Simulation summary

Crystal	Space group	Theory	Remark	Net moment [μB per atom]
ZnHf2N	#194	r2SCAN	-	0.0
Ge3SbTe6	#11	r2SCAN+rVV10	-	0.0
Sr2FeO4	I4/mmm	r2SCAN	the magnetic order is undecided	0.5
Co23B6	Fm-3m	r2SCAN	-	1.2
Pb3O2Se	#63	r2SCAN	-	0.0
Al3ScN4	#8	r2SCAN	-	0.0
InSc3S6	#146	r2SCAN	-	0.0
MoTa2SeS5	#8	optB86b-vdW	-	0.0
Ti3Bi2La2O12	#139	HSE06	-	0.0
Zr3N2	#71	r2SCAN	-	0.0
dibismuth tritelluride	#62	r2SCAN+rVV10	-	0.0
PaCF	R-3m	r2SCAN	-	0.0